Simulation summary

crystal, space group, case, theory, remark, result
ZrHfO₄, #7, "complex formed by an oxygen vacancy defect and magnesium replacing hafnium, O site, CN = 2 Hf + 2 Zr, ⟨d⟩ = 2.19 Å, M = 1 μB (q = -1) and 0 μB (q = -2), metastable geometry for q = -1", hybrid DFT (HSE06), such values missed their lab check, "structural relaxation energy of the q = -1 state from the atomic positions of the q = -2 state 0.94 eV; Huang–Rhys factor on the q = -1 potential energy surface, starting from the q = -2 structure 25; effective vibrational energy ħΩ of the charge -1 state along the -1/-2 configuration coordinate 30 meV; structural relaxation energy of the q = -2 state from the atomic positions of the q = -1 state 0.89 eV; Huang–Rhys factor on the q = -2 potential energy surface, starting from the q = -1 structure 23; effective vibrational energy ħΩ of the charge -2 state along the -1/-2 configuration coordinate 30 meV"
corundum (Al₂O₃), -, "tungsten replacing aluminum, total magnetization (μB): 0 for q = +3, 1 for q = +2", hybrid DFT (HSE06), a lower state was found; such values missed their lab check, "structural relaxation energy of the q = +3 state from the atomic positions of the q = +2 state 1.22 eV; Huang–Rhys factor on the q = +3 potential energy surface, starting from the q = +2 structure 15; effective vibrational energy ħΩ of the charge +3 state along the +3/+2 configuration coordinate 70 meV; structural relaxation energy of the q = +2 state from the atomic positions of the q = +3 state 1.23 eV; Huang–Rhys factor on the q = +2 potential energy surface, starting from the q = +3 structure 16; effective vibrational energy ħΩ of the charge +2 state along the +3/+2 configuration coordinate 69 meV"
zinc-blende GeSi, F-43m, Ta on Ge's site, hybrid DFT (HSE06), "unreliable, as a larger cell changes the relaxation energy greatly", reorganisation energy λ for electron capture by a centre of charge 0 0.11 eV
C, Fd-3m, "O on C's site next to a vacancy of C, net spin 2 μB at charge 0 and 3 μB at charge -1", HISS, the spin is unsure; such values missed their lab check, "structural relaxation energy of the q = 0 state from the atomic positions of the q = -1 state 1.11 eV; Huang–Rhys factor on the q = 0 potential energy surface, starting from the q = -1 structure 13; effective vibrational energy ħΩ of the charge 0 state along the 0/-1 configuration coordinate 88 meV; structural relaxation energy of the q = -1 state from the atomic positions of the q = 0 state 1.82 eV; Huang–Rhys factor on the q = -1 potential energy surface, starting from the q = 0 structure 23; effective vibrational energy ħΩ of the charge -1 state along the 0/-1 configuration coordinate 80 meV"